Ru₂IrNiAl₄ [No. 166], V_Ir⁰, 32-atom cell | PBEsol | density of states within about 0.4 eV of the Fermi level: 0.244 states/eV per atom
La₃Ni₄Ga₂ [No. 12], Cd_Ga, 1 in 6 | HSE06 | density of states within about 0.4 eV of the Fermi level: 0.577 states/eV per atom
Ag₃SnSe₃ [No. 148], Ge_Sn, 1 in 4 | r²SCAN (remark: doubtful: the cells may differ in a second way, such as a distortion that only some of them made, so their differences needn't come from the stated change) | density of states within about 0.4 eV of the Fermi level: 0.216 states/eV per atom
Ba₂Pd₃As₃ [No. 71] | r²SCAN | density of states within about 0.4 eV of the Fermi level: 0.334 states/eV per atom